First-principles data

Crystal	Symmetry	Case	Theory	Remark	Result	experiment
NbZr2Se3Te2S	Cm	-	HSE06+D3(BJ)	-	mean density of states in a window of roughly ±0.2 eV centred on EF 0.216 states/eV per atom	-
Rh2Eu	Fd-3m, cubic	biaxially strained by -1.2% in the (001) plane	DFT (PBEsol)	-	calculated bandgap energy 0.0 eV	-
CoLaSb	I41md, tetragonal	-	DFT (r2SCAN)	-	mean density of states in a window of roughly ±0.2 eV centred on EF 1.081 states/eV per atom; VRH shear modulus G 19.21 GPa; polycrystalline Young's modulus (Hill) 53.83 GPa; second-order elastic constant C11 121.9 GPa; second-order elastic constant C12 59.11 GPa; second-order elastic constant C13 83.03 GPa	-
Au3Mn	I4/mmm, tetragonal	-	MACE-MPA-0 (machine-learned potential)	not the ground state	bulk elastic modulus 122 GPa	-
hexagonal K3Bi	P63/mmc	-	DFT (r2SCAN)	without LO-TO splitting	maximum zone-center phonon frequency (no LO-TO splitting) 128 cm^-1	-
Ag2YbP2	P-3m1, trigonal	in the YbZn2P2 lattice	mBEEF	-	mean density of states in a window of roughly ±0.2 eV centred on EF 0.735 states/eV per atom	-
SnPbS2	Amm2, orthorhombic	under biaxial strain of +2% in the (001) plane, other dimensions fixed	DFT (LDA)	doubtful: the k-points may have missed a band edge, or a crossing of bands	calculated bandgap energy 0.7 eV	unstrained SnPbS2 (Pnma): optical gap = 1.05 eV
TiO2	Fd-3m	-	BEEF-vdW	-	calculated bandgap energy 3.2 eV	TiO2 (phase not stated): band gap = 3.0 eV (bulk)
Na2CuF4	P21/c	+2.4% biaxial strain in the (010) plane, other dimensions held	vdW-DF	-	highest spin moment of any atom 0.661 μ_B; strain energy 4.632 meV/atom; average in-plane normal stress (+ tensile, − compressive) 2.140 GPa	-
Cd6S2SeTe3	P3m1, trigonal	-	PET-OMat-S (machine-learned potential)	-	VRH shear modulus G 14.03 GPa; polycrystalline Young's modulus (Hill) 37.70 GPa; second-order elastic constant C11 62.68 GPa; second-order elastic constant C12 29.57 GPa; second-order elastic constant C13 26.83 GPa; second-order elastic constant C33 69.76 GPa	-
UNa4O5	I4/m, tetragonal	+1.5% uniaxial strain parallel to [001]	DFT (PBEsol)	-	V/N 13 A^3/atom	-
Ta4BaC6	P4/mmm, tetragonal	-	DFT (PBEsol)	-	mean density of states in a window of roughly ±0.4 eV centred on EF 0.551 states/eV per atom	-
Cr2Co2C	R-3m	-	DFT (r2SCAN)	-	magnetic moment 1.1 μ_B/atom	-
Nb4Sc	C2/m, monoclinic	-	r2SCAN+rVV10	-	mean density of states in a window of roughly ±0.2 eV centred on EF 1.249 states/eV per atom	-
Ge3SeTe2	Immm, orthorhombic	-	AM05	-	bulk elastic modulus 51 GPa	-
ZnCdCs4Si2	C2/m, monoclinic	-	TASK	-	calculated Eg^dir 1.086 eV	-